{"formula": "C54-TiSi2(001), restructured from the clean surface, after adsorbing 5.1 N per nm²", "case": "removal of one surface atom as Ti(g), 1.57 nm² supercell", "xc": "rev-vdW-DF2//r²SCAN+rVV10", "remark": "not checked against measurements; a rebuilt layer, which a real surface needn't reach; an upper bound", "removal energy at the easiest site found, with any ligands taken from the surface [eV]": 7.77}
{"formula": "H:Si0.5Ge0.5(100)-(2×1) with both atoms of every dimer singly H-terminated", "case": "Si atom (in Cl3Si; bonded to 3 Cl, and to Si of the surface) of the adsorbed product of the step Si-H* + SiCl4 → Si-SiCl3* + HCl, at a coverage of 0.82/nm²", "xc": "PBEsol ΔSCF on r²SCAN+rVV10 geometries", "remark": "not checked against measurements; one random arrangement of the alloy; the product may have lower forms", "Si 2p3/2 chemical shift referenced to the silicon atom bonded to 4 Cl in the free SiCl4 molecule [eV]": -3.19}
{"formula": "monoclinic ZrO2", "case": "titanium substitutional on zirconium (Ti(Zr)), N↑ − N↓ equivalent to 2 μB at q = +2 and 1 μB at q = +1", "xc": "DD-r²SCAN", "remark": "the same atoms are lower as another defect", "configuration-coordinate difference ΔQ between the q = +2 and q = +1 equilibrium geometries [amu^½ Å]": 2.66, "maximum displacement of any atom between the q = +2 and q = +1 geometries [Å]": 0.16}
{"formula": "cuprite (Cu2O)", "case": "nitrogen-nitrogen pair (N(O)–N(O)), most stable geometry for each charge state", "xc": "HSE06 hybrid DFT", "remark": "the spin is unsure; the supercell may bias an open shell's anisotropy; not checked against measurements", "formation enthalpy change ΔHf of the defect (q = +1, EF = E_VBM) at -1.5% hydrostatic volumetric strain [meV]": -35, "formation enthalpy change ΔHf of the defect (q = +1, EF = E_VBM) at +1.5% hydrostatic volumetric strain [meV]": 35, "formation energy relative to the unstrained crystal at -2% biaxial strain in the (001) plane, most stable orientation, defect charge +1, Fermi energy at the valence band edge [meV]": -68, "formation energy relative to the unstrained crystal at +2% biaxial strain in the (001) plane, most stable orientation, defect charge +1, Fermi energy at the valence band edge [meV]": 19, "E_form(ε = -1%) − E_form(ε = 0), uniaxial σ ∥ [110], q = +1, EF = EV, lowest-energy orientation [meV]": 2, "E_form(ε = +1%) − E_form(ε = 0), uniaxial σ ∥ [110], q = +1, EF = EV, lowest-energy orientation [meV]": 4}
{"formula": "CHOH adsorbed on Ru(0001) precovered with 1.3 cod per nm²", "case": "1.59 nm² cell, cod: 1,5-cyclooctadiene", "xc": "RPBE//rev-vdW-DF2", "remark": "the same calculation in rev-vdW-DF2 missed its lab check on clean surfaces; an adsorbed state may be short-lived", "E_f [CH4(g)/H2O(g)/H2(g) reference] [eV]": 2.15}
{"formula": "(0001)-oriented hexagonal La2O3 with a hydroxylated surface carrying 10.0 OH sites per nm²", "case": "surface O atom (bonded to 2 H and 2 La; donating 2 H bonds to O; 0.3 Å above the adsorbate-free surface's top heavy atom) beside reacted acetic acid (split into C2H3O2 (on La) and H (on O)), at a coverage of 0.83/nm²", "xc": "r²SCAN+rVV10", "remark": "one of several forms of this termination; the surface is metastable, as it has a lower form; other products may be lower", "minimum bond distance r_min(O–H) [Å]": 0.98, "maximum bond distance r_max(O–H) [Å]": 1.01, "minimum bond distance r_min(O–La) [Å]": 2.61, "maximum bond distance r_max(O–La) [Å]": 3.08, "shortest H···acceptor distance for H-bonds donated to O [Å]": 1.56}
{"formula": "GaAs(110)-supported Mg_5 cluster (bare support)", "case": "most stable configuration found, no reaction with the surface", "xc": "DFT (PBEsol)", "remark": "the same calculation in r2SCAN+rVV10 missed its lab check; a cluster fell apart in this method; the flat form isn't level", "Eb/n relative to isolated adatoms (positive = attractive) [eV]": 0.07, "formation energy per atom relative to the bulk metal [eV]": 0.12, "per-atom atomisation energy of the adsorbed cluster into gas-phase atoms, leaving the clean slab [eV]": 1.60, "dissociation energy into adsorbed 3-atom and 2-atom clusters [eV]": 0.59}
{"formula": "gaseous Co(OAc)2", "case": "name: bis(acetato)cobalt", "xc": "G0W0@ωB97X-D3(BJ)//ωB97X-D3(BJ)", "remark": "not checked against measurements", "ionisation energy of occupied level 13, counted from the highest, degenerate levels grouped [eV]": 14.3, "ionisation energy of occupied level 14, counted from the highest, degenerate levels grouped [eV]": 14.5, "ionisation energy of occupied level 15, counted from the highest, degenerate levels grouped [eV]": 14.6, "ionisation energy of occupied level 16, counted from the highest, degenerate levels grouped [eV]": 14.7, "ionisation energy of occupied level 17, counted from the highest, degenerate levels grouped [eV]": 14.7, "ionisation energy of occupied level 18, counted from the highest, degenerate levels grouped [eV]": 16.2}
{"formula": "(0001)-oriented β-Si3N4 with 6.0 NH2 and 6.0 NH surface species per nm²", "case": "band of the antisymmetric Si-N stretch of NH bonded to two Si (one mode per cell) at the reacting site after the step N-H* + SiHCl3 → N-SiHCl2* + HCl, 1.5 nm² surface cell", "xc": "rev-vdW-DF2", "remark": "the product may have lower forms", "average interatomic distance in the bonds that stretch [Å]": 1.700}
{"formula": "wurtzite GaN", "sg": "P63mc", "case": "S on N's site next to a vacancy of N, net spin 1 μB at charge +1 and 0 μB at charge 0", "xc": "HSE06 + one-dimensional multiphonon theory", "remark": "such values missed their lab check badly, and real capture can be far faster", "electron capture cross section by direct multiphonon emission at room temperature for the defect in charge state +1 [cm²]": 1.6e-14, "electron capture cross section by direct multiphonon emission at 150 K for the defect in charge state +1 [cm²]": 3.6e-14, "electron capture cross section by direct multiphonon emission at 450 K for the defect in charge state +1 [cm²]": 9.2e-15, "Cn (300 K, direct multiphonon capture, defect charge q = +1 before capture) [cm³/s]": 4.1e-07, "activation energy of the electron capture cross-section near 300 K, charge state +1 [eV]": -0.03}
{"formula": "NbC", "sg": "#225", "case": "N trapped at a vacancy of Nb, 5 Nb adjacent to N, host C shifted off the ideal sites, including the cost of creating the vacancy, N supplied by NH3 with H2 evolution, pure Nb as reference for the removed atom", "xc": "r²SCAN+rVV10 on rescaled r²SCAN geometries", "remark": "not checked against measurements; the defect's cell may have distorted, which slightly raises its energy", "heat of solution without zero-point correction [eV]": 5.52, "heat of solution with the ZPE correction calculated in r2SCAN [eV]": 5.08}
{"formula": "amorphous In-Ga-Zn-O (In:Ga:Zn = 2:1:1)", "case": "Ga atom (bonded to 4 O and 1 H; to 5 O without the defect; 1.70 Å from the defect) at an O vacancy holding two H (charge 0; as two H on metals; the missing O was bonded to 1 In, 2 Ga and 1 Zn; nearest metals Ga at 1.7 Å, Zn at 1.8 Å, In at 2.2 Å, Ga at 3.1 Å and In at 3.7 Å)", "xc": "HSE06 on r²SCAN geometries", "remark": "such values missed their lab check; a learned potential made the glass", "gallium-71 quadrupolar coupling C_Q [MHz]": 34.7}
{"formula": "α-cristobalite SiO2(101) with a single-silanol density of 4.9 nm⁻²", "case": "reaction O-InMe2* + MeNH2 → O-InMe(NHMe)* + CH4 (co-reactant's ligand exchange; following O-H* + InMe3 → O-InMe2* + CH4; the grafted In is bonded to one O and one OH of the surface), cell area 1.63 nm²", "xc": "r²SCAN+rVV10", "lower bound on the imaginary frequency of the transition state [1/cm]": 1070}
{"formula": "Si2Cl6/CH2CHCH2-covered δ-Ni2Si(100) (b < a < c, Ni-terminated, 1.9 CH2CHCH2/nm²)", "case": "supercell area of 1.05 nm²", "xc": "RPBE//rev-vdW-DF2", "remark": "the same calculation in rev-vdW-DF2 missed its lab check on clean surfaces", "chemisorption or physisorption energy (negative if bound) [eV]": 0.86, "weakening of adsorption relative to the clean surface (positive if weaker) [eV]": 0.59}
{"formula": "the aqueous cleavage of the Si-O bond of SiF3-OSiH3 (a cluster model of SiO2) by HF2⁻", "case": "3 further explicit waters, etchant at 1 mol/L, associative path", "xc": "PBE0-D3(BJ)/SMD//B3LYP-D4", "remark": "this method missed its lab check", "ΔG‡(TS1) vs. separated reactants (Si–F formation + H transfer, 25 °C) [kJ/mol]": 25.5}
{"formula": "I-adsorbed Ge(100) (θ = 12.5 I/nm², clean starting surface: p(2×2), buckled dimers)", "case": "1.28 nm² supercell", "xc": "r²SCAN+rVV10", "remark": "a lower structure may exist; a rebuilt layer, which a real surface needn't reach", "mean Bader charge before modification of surface Ge bonded to 1 I of the added atoms [e]": -0.04, "mean atoms-in-molecules (AIM) Bader charge after the modification for surface Ge having 1 added I in its coordination shell [e]": 0.19, "dbb(Ge–Ge), mean over intact back bonds, before modification, surface Ge bonded to 1 added I [Å]": 2.501, "mean bond distance from surface Ge carrying 1 added I to its back-bonded Ge neighbours, intact bonds, after modification [Å]": 2.486}
{"formula": "amorphous HfSiO4", "case": "reaction Hf-O + H2S → Hf-SH + H-O of one molecule with one Hf-O bond, mean over 3 typical bonds", "xc": "rev-vdW-DF2 on r²SCAN+rVV10 geometries", "remark": "barely checked against measurements; a learned potential made the glass; probably about 0.2 eV too low, to judge by coupled cluster on molecules; the search is unsure in glasses with a metal; many such bonds gave no path; at some sites the attacked bond doesn't fully break; at some sites it includes a lasting rearrangement of the glass", "TS energy (relative to the isolated molecule and bare glass) [eV]": 1.67}
{"formula": "w-AlN", "case": "scandium-beryllium pair (Sc(Al)–Be(Al)), q = 0, S = 1/2, approximately C1 symmetry", "xc": "PBEsol on HSE06 geometries", "sum of Al atomic spin populations [electrons]": 0.02, "sum of Be atomic spin populations [electrons]": 0.01, "sum of N atomic spin populations [electrons]": 0.97, "sum of Sc atomic spin populations [electrons]": 0.00}
{"formula": "Re substituted at the Zr position in non-crystalline Ni50Zr50", "case": "average over sites", "xc": "PBEsol on r²SCAN geometries", "remark": "not checked against measurements; a learned potential made the glass; some hops differ from the host atom's; only 1 site gave a value; sites were chosen for an easy hop of the host's atom", "attractive interaction energy with a neighbouring Zr vacancy (negative if repulsive) [eV]": -0.14}
{"formula": "F-covered Re(0001) (3.8 F atoms per nm² on the terrace)", "case": "etch step *ReF4 + *F → ReF5(g) (the Re is an adatom, and takes F from the terrace), 1.05 nm² supercell", "xc": "r²SCAN+rVV10", "remark": "not checked against measurements", "ΔE to the adsorbed final state, prior to desorption [eV]": 0.96, "reaction energy to the adsorbed product in its lowest form found [eV]": 0.24}
{"formula": "centrosymmetric tetragonal P42/nmc ZrO2 with S on 1.56% of the anion positions", "case": "no external stress, supercell composition Zr32O63S", "xc": "DFT (PBEsol)", "remark": "the same calculation in r2SCAN+rVV10 missed its lab check; the tetragonal cell is distorted, and is tetragonal only on average; functionals disagree widely; the atoms moved further after the cell was relaxed, which leaves some stress", "εr^S (static, mean)": 39.7, "lowest principal low-frequency permittivity at constant strain, electronic plus ionic": 21.4, "middle principal static relative permittivity at fixed strain": 46.4, "highest principal static relative permittivity at constant strain": 51.4}
{"formula": "iPr-amd adsorbed on Al-terminated NiAl(100)", "case": "iPr-amd: N,N'-diisopropylacetamidinate", "xc": "rev-vdW-DF2", "minimum adsorbate–surface N–Al distance [Å]": 1.95, "largest C-C bond length inside the adsorbate [Å]": 1.53, "longest C-N bond length in the adsorbate [Å]": 1.49}
{"formula": "H_i in low-density a-InGaZnO4 (ρ = 5.53 g/cm³)", "xc": "DD-PBE0", "remark": "a learned potential made the glass; not checked against measurements; in r2SCAN it would probably ionise first at some sites", "std. dev. of the lowest single-hop energy barrier over sites, H migration among metal sites, charge state -1 [eV]": 0.35}
{"formula": "indium gallium oxide (amorphous, 1 In per 2 Ga)", "case": "O atom (of those within 4 Å) whose 1s level changes most at an O vacancy (charge 0)", "xc": "r²SCAN with half a core hole", "remark": "such values missed their lab check; a learned potential made the glass; some sites may ionize in a larger cell; some sites include a lasting rearrangement of the glass", "site-averaged O K-edge XANES onset energy (33 sites, 0.25 Mb cross-section criterion, 1 eV broadening, energy scale aligned with the measured ZnO peak) [eV]": 531.88, "onset energy E_onset of the O K absorption edge at 0.25 Mb (smallest of 33 site values, 1 eV broadening, calibrated against the measured ZnO peak) [eV]": 530.24, "O K-edge onset (σ = 0.25 Mb, 1 eV broadening, calibrated to expt. ZnO peak, max. of 33 sites) [eV]": 532.93, "O K-edge NEXAFS onset scatter (1σ, N = 33 sites) [eV]": 0.62, "photon energy at which the O K-edge absorption cross-section rises to 0.25 Mb (mean of the 4 sites where the absorber is bonded to 3 Ga, 1 eV broadening, calibrated on the experimental ZnO peak) [eV]": 532.69, "mean O K-edge onset energy of the 9 sites coordinated by 2 In and 1 Ga (at a cross section of 0.25 Mb, 1 eV broadening, aligned to the experimental ZnO peak) [eV]": 531.53}